We ran r2SCAN with independent particles and HSE06's gap, at long wavelengths on SrGe2O5 [Pbam] and found that its static birefringence Δn (IPA) is 0.066 and its independent-particle refractive index in the long-wavelength limit is 1.86.
We ran r2SCAN with independent particles and HSE06's gap, at long wavelengths on Na2Zn2Se3 [C2/c] and found that its static birefringence Δn (IPA) is 0.053 and its independent-particle refractive index in the long-wavelength limit is 2.26.
When MnInAlS4 [R3m] is calculated with r2SCAN+rVV10 with independent particles and HSE06's gap, at long wavelengths, the static birefringence Δn (IPA) is 0.156 and the independent-particle refractive index in the long-wavelength limit is 2.38.
When HgIn4P4S [Cm] is calculated with r2SCAN+rVV10 with independent particles and HSE06's gap, at long wavelengths, the static birefringence Δn (IPA) is 0.099 and the independent-particle refractive index in the long-wavelength limit is 2.98.
When CdInSbTe [R3m] is calculated with r2SCAN with independent particles and HSE06's gap, at long wavelengths, the static birefringence Δn (IPA) is 0.076 and the independent-particle refractive index in the long-wavelength limit is 3.13.
When LiNbO3-type ZnSnO3 is calculated with r2SCAN with independent particles and HSE06's gap, at long wavelengths, the static birefringence Δn (IPA) is 0.034 and the independent-particle refractive index in the long-wavelength limit is 1.97.
When AlN (P63mc) is measured, the refractive index is 2.15 (wurtzite, 300 K, infrared). We ran r2SCAN with independent particles and HSE06's gap, at long wavelengths on w-AlN and found that its static birefringence Δn (IPA) is 0.036 and its independent-particle refractive index in the long-wavelength limit is 1.99.
We ran r2SCAN with independent particles and HSE06's gap, at long wavelengths on CuNpTe2 [P21/c] and found that its static birefringence Δn (IPA) is 0.222 and its independent-particle refractive index in the long-wavelength limit is 3.57.
We ran r2SCAN with independent particles and HSE06's gap, at long wavelengths on Sr3GeO5 [P4/ncc] and found that its static birefringence Δn (IPA) is 0.013 and its independent-particle refractive index in the long-wavelength limit is 1.77.
We ran r2SCAN with independent particles and HSE06's gap, at long wavelengths on NdS2 [P21/c] and found that its static birefringence Δn (IPA) is 0.362 and its independent-particle refractive index in the long-wavelength limit is 2.82.
We ran r2SCAN with independent particles and HSE06's gap, at long wavelengths on KYGe2O6 [C2/c] and found that its static birefringence Δn (IPA) is 0.036 and its independent-particle refractive index in the long-wavelength limit is 1.72.
When K2AgIrCl6 [P-3m1] is calculated with r2SCAN+rVV10 with independent particles and HSE06's gap, at long wavelengths, the static birefringence Δn (IPA) is 0.042 and the independent-particle refractive index in the long-wavelength limit is 1.81.
When Cu2BeSiTe4 [I-4] is calculated with r2SCAN with independent particles and HSE06's gap, at long wavelengths, the static birefringence Δn (IPA) is 0.002 and the independent-particle refractive index in the long-wavelength limit is 3.05.
We ran r2SCAN with independent particles and HSE06's gap, at long wavelengths on YSc(BO3)2 [R-3] and found that its static birefringence Δn (IPA) is 0.055 and its independent-particle refractive index in the long-wavelength limit is 1.77.
We ran r2SCAN+U with independent particles and r2SCAN+U's gap, at long wavelengths on starovaite (KCu5V3O13) and found that its static birefringence Δn (IPA) is 0.153 and its independent-particle refractive index in the long-wavelength limit is 2.29.
We ran r2SCAN+rVV10 with independent particles and HSE06's gap, at long wavelengths on In3AlP4 [I-42m] and found that its static birefringence Δn (IPA) is 0.011 and its independent-particle refractive index in the long-wavelength limit is 2.93.
We ran r2SCAN with independent particles and G0W0's gap, at long wavelengths on Ga4SnSb2Se [I-42m] and found that its static birefringence Δn (IPA) is 0.102 and its independent-particle refractive index in the long-wavelength limit is 3.82.
We ran r2SCAN with independent particles and HSE06's gap, at long wavelengths on YAlGeO5 [Pbam] and found that its static birefringence Δn (IPA) is 0.044 and its independent-particle refractive index in the long-wavelength limit is 1.85.
We ran r2SCAN with independent particles and HSE06's gap, at long wavelengths on Ca2TaMoO6 [P21/c] and found that its static birefringence Δn (IPA) is 0.026 and its independent-particle refractive index in the long-wavelength limit is 2.26.
When InSbSe [Pm] is calculated with r2SCAN+rVV10 with independent particles and HSE06's gap, at long wavelengths, the static birefringence Δn (IPA) is 0.199 and the independent-particle refractive index in the long-wavelength limit is 2.92.
When K4CdP2 [R-3m] is calculated with r2SCAN with independent particles and HSE06's gap, at long wavelengths, the static birefringence Δn (IPA) is 0.557 and the independent-particle refractive index in the long-wavelength limit is 2.25.
We ran r2SCAN with independent particles and HSE06's gap, at long wavelengths on BaGa2As2 [P21/c] and found that its static birefringence Δn (IPA) is 0.221 and its independent-particle refractive index in the long-wavelength limit is 3.39.
We ran r2SCAN with independent particles and G0W0's gap, at long wavelengths on MgCd4Se5 [I-4] and found that its static birefringence Δn (IPA) is 0.001 and its independent-particle refractive index in the long-wavelength limit is 2.33.
When InSiS3 [P1] is calculated with r2SCAN+rVV10 with independent particles and HSE06's gap, at long wavelengths, the static birefringence Δn (IPA) is 0.059 and the independent-particle refractive index in the long-wavelength limit is 2.41.